Simulation summary

Formula; Case; Functional; Remark; QTAIM charge of the reacting Ir atom in the transition state [e]; QTAIM charge of the reacting S atom in the transition state [e]; QTAIM charge of the reacting F atom in the transition state [e]
clean Ir(111) surface; etch step SF6(g) → 3 F (each on 1 Ir) + SF3 (near the surface, with no covalent bond to it), where the SF3 is held as a cation (SF6 breaking its S-F bond), 1.02 nm² cell; r²SCAN+rVV10; a structure isn't fully relaxed; 0.12; 3.20; -0.57